IrAgIn4 [I4/mcm, tetragonal] | r²SCAN | colour CIELAB (L*): 77 | colour CIELAB (a*): 3 | colour CIELAB (b*): 2 | colour CIELAB (C*): 4
Nb3P [I-4] | r²SCAN | colour CIELAB (L*): 81 | colour CIELAB (a*): 0.00 | colour CIELAB (b*): 2 | colour CIELAB (C*): 2
CeIn2 [Imma, orthorhombic] | r²SCAN | colour CIELAB (L*): 78 | colour CIELAB (a*): -1 | colour CIELAB (b*): 0.00 | colour CIELAB (C*): 2
Rh3PtSn4 [Pm] | r²SCAN | colour CIELAB (L*): 79 | colour CIELAB (a*): 0.00 | colour CIELAB (b*): 6 | colour CIELAB (C*): 6
MgPd2Al3 [P6/mmm, hexagonal] | r²SCAN | colour CIELAB (L*): 86 | colour CIELAB (a*): 3 | colour CIELAB (b*): 7 | colour CIELAB (C*): 8
Ca4IrIn [C2/c] | r²SCAN | colour CIELAB (L*): 78 | colour CIELAB (a*): 2 | colour CIELAB (b*): 11 | colour CIELAB (C*): 11
BaCaAu4Bi2 [R-3m, rhombohedral] | r2SCAN+rVV10 | colour CIELAB (L*): 80 | colour CIELAB (a*): 5 | colour CIELAB (b*): 11 | colour CIELAB (C*): 12
BiPdSe [P3m1, trigonal] | r²SCAN | colour CIELAB (L*): 86 | colour CIELAB (a*): -4 | colour CIELAB (b*): 4 | colour CIELAB (C*): 5